TiSi3O8 in C2/m, #12 | HSEsol | theoretical smallest direct gap 3.483 eV
GaB5N5P in P3m1, #156, -1.2% biaxial strain parallel to (0001) | GFN1-xTB (tight binding) (remark: doubtful: it relaxed to a cell whose proportions differ from the given one's by over 8%) | density of states within about 0.4 eV of the Fermi level 0.288 states/eV per atom | energy relative to the unstrained cell 1.062 meV/atom | mean in-plane stress, positive in tension -4.335 GPa
InAuPdSn in P3m1, #156 | r²SCAN | density of states within about 0.2 eV of the Fermi level 0.477 states/eV per atom | mean Fermi velocity 8.418 10⁵ m/s
NbWS2Se2, sheet, -1% uniaxial strain along a shortest lattice vector | GGA-PBEsol (remark: doubtful) | work function 5.43 eV
Cu7Ni in Fm-3m, #225, -2.4% biaxial strain parallel to (001) | GGA-PBEsol | density 9.495 g/cm³ | mean distance to the nearest neighbour 2.451 Å | shortest distance from Ni to its first shell of neighbours 2.451 Å | longest distance from Ni to its first shell of neighbours 2.522 Å | strain normal to the (001) plane 3.244 %
HfZr2TaO8 in Amm2 | r²SCAN (remark: doubtful: a missing or small moment may come from starting with too little spin, or none) | theoretical band gap 0.00 eV
SbMnO3 in P6_3/mmc, #194 | LDA | net magnetic moment 0.79 μB per atom
NaLaNi4Si2 in P-6m2 | r²SCAN | density of states within about 0.2 eV of the Fermi level 0.655 states/eV per atom